Calculated properties

crystal	space group	experiment	method	result
(105) NdFe2Si2 surface	I4/mmm	-	r²SCAN	WF 3.34 eV
NbVO5	Pnma	-	r²SCAN	Wulff shape elongation 1.22; Wulff shape flatness 1.07; percentage area of the main crystallographic form in the equilibrium habit 60 %; average surface energy γ_avg of the Wulff particle 0.53 J m-2; nanoparticle formation energy (size 5 nm) -2.638 eV/atom; Wulff shape sphericity Ψ 0.82
Mg3Mn4ScTi4O16	P2/m	-	r²SCAN	V/N 11.2 Å³ per atom
Zn19Hf11Zr8TaN40	Cm	-	r²SCAN	net magnetic moment μ 0.00 μ_B/atom
Cs3ZrNbAs4	P2_12_12_1	-	r²SCAN	shear modulus of elasticity 7 GPa; Young's modulus 18 GPa
(110) niobium surface	-	Nb (Im-3m): mean surface energy 2.1 J/m² (high temperature, printed temperature unit doubtful)	r²SCAN	specific surface energy 2.21 J m-2
ordered HfGe0.5Si1.5	C2	-	r²SCAN	V/N 16.4 Å³ per atom
Li3Ag2Sc3In2O10	P-3m1	-	r²SCAN	bulk modulus 117 GPa
EuUO4	Cmmm	-	r²SCAN	ΔH_f -3.45 eV/atom
Lu3HfCo7Ga	R3m	-	r²SCAN	V/N 14.7 Å³ per atom
LuInF6	Pmn21	-	r²SCAN	bulk modulus 90 GPa
Zr4C3Bi	P6_3/mmc	-	r²SCAN	ΔH_f -0.89 eV/atom